r²SCAN+D3(BJ)-ATM gives a (010)-oriented surface of orthorhombic K<sub>2</sub>AuAgO<sub>4</sub> (potassium gold silver oxide) (Amm2, no. 38) (10.7 Å film) a CBM depth below vacuum of 3.61 eV.
r²SCAN+SOC predicts that a K<sub>Sr</sub> center (site 1 of 2) in rhombohedral Sr<sub>3</sub>SbO<sub>6</sub> (R-3, no. 148) (1 in 12) (remark: doubtful: the average over energy may be far from the value at the Fermi level itself, and can even change the other way) has a DOS near E<sub>F</sub> (about ±0.4 eV) of 0.855 states/eV per atom.
PET-MAD-S 1.6 (machine-learned potential) gives Sc5Ru4In (P4/mmm) a shear modulus (VRH average) of 52.52 GPa, a Young's modulus (Voigt–Reuss–Hill average) of 135.1 GPa, a c<sub>11</sub> of 226.0 GPa, a c<sub>12</sub> of 47.99 GPa, a c<sub>13</sub> of 66.81 GPa and a c<sub>33</sub> of 145.6 GPa.
rVV10 gives Ta4GeS7 (R3m) (far pair) a DOS near E<sub>F</sub> (about ±0.4 eV) of 0.555 states/eV per atom and a defect pairing energy (negative when pairing is favourable) of -0.585 eV.
r²SCAN+D3(BJ) predicts that Zn substituting for Se (site 2 of 2) in gamma-InSe (R3m) (1 in 14) has a length of lattice vector a of 3.997 Å, a lattice parameter c of 24.81 Å, an average bond length at the dopant site (3 nearest neighbors) of 2.798 Å and a change in cell volume per atom of -3.513 %.
TASK gives the (110) surface of RhPdZnGa (P4mm) (8.6 Å film) a theoretical bandgap energy of 0.00 eV.
HSE06 gives a thin film exposing the (110) face of Sr<sub>2</sub>PdAg intermetallic (about 13 Å thick) (remark: doubtful) a DOS near E<sub>F</sub> (about ±0.2 eV) of 0.431 states/eV per atom.
mBEEF gives a neutral V<sub>S</sub> center in tetragonal Sc<sub>2</sub>InS<sub>4</sub> (scandium indium sulfide) (I4<sub>1</sub>/amd, no. 141) (28-atom cell) a DOS near E<sub>F</sub> (about ±0.4 eV) of 0.252 states/eV per atom.
r²SCAN gives a Li<sub>Pd</sub> center in rhombohedral Ba<sub>8</sub>Pd<sub>3</sub>Cu intermetallic (R-3m, no. 166) (1 in 6) a DOS near E<sub>F</sub> (about ±0.4 eV) of 0.862 states/eV per atom.
WC gives the (101) surface of Ti4PtZn (P4/mmm) (8.9 Å film) a work function Φ of 3.25 eV.
PBEsol gives Sn substituting for Ga in LaCu2Ga3 (P6/mmm) (1 in 18) an energy of substitution of 0.45 eV.
HSE06 predicts that a (110)-oriented surface of monoclinic KLiZnO<sub>2</sub> (potassium lithium zinc oxide) (C2/m, no. 12) (9.4 Å film) has a mean NN distance of 1.986 Å, a film thickness (nucleus to nucleus) of 9.111 Å and a minimum nearest-neighbour distance of 1.736 Å.